Simulation summary

| crystal | symmetry | method | sizes of the largest moments within atomic spheres (Pd) [μB] | sizes of the largest moments within atomic spheres (O) [μB] |
|---|---|---|---|---|
| Ba2CaPdO6 | Fm-3m | HSE06 | 0.46 | 0.29 |